Compound; Symmetry; Functional; Result
TaRuB; Pmma, no. 51; GGA-PBE; "crystal density 13.21 g cm⁻³; decomposition energy ΔE_d (compound minus competing phases) 14 meV per atom; crystal binding energy relative to isolated atoms 7.66 eV/atom; D(E_F) 0.56 per eV per atom"
K₆Te₅; R3̄, no. 148; GGA-PBE; "crystal density 2.89 g cm⁻³; decomposition energy ΔE_d (compound minus competing phases) 13 meV per atom; crystal binding energy relative to isolated atoms 2.46 eV/atom"
K₂AgInBi₂; Ibam, no. 72; r²SCAN; "crystal density 5.92 g cm⁻³; decomposition energy ΔE_d (compound minus competing phases) 25 meV per atom; crystal binding energy relative to isolated atoms 2.28 eV/atom; D(E_F) 0.11 per eV per atom"
sulvanite copper niobium sulfide; -; r²SCAN; "crystal density 4.14 g cm⁻³; decomposition energy ΔE_d (compound minus competing phases) -70 meV per atom; crystal binding energy relative to isolated atoms 4.46 eV/atom"